crystal & system & functional & remark & areal density of Zr(film)–Ta(electrode) contacts [per nm²] & minimum distance between Zr in the film and Ta in the electrode [Å] & mean contact distance d(Zr_film–Ta_electrode) [Å] \\
\hline
a shorted capacitor of polar (Pca21) Hf0.5Zr0.5O2 (001) between TaN(001) electrodes & 8 cation planes thick, ordered alloy, rock-salt TaN strained to fit the film, abrupt single-domain model, polarization counted from cubic fluorite, at the interface that the polarization points toward & r2SCAN+rVV10 & not checked against measurements; the electrode is strained by up to 6.9% & 15.1 & 3.14 & 3.49 \\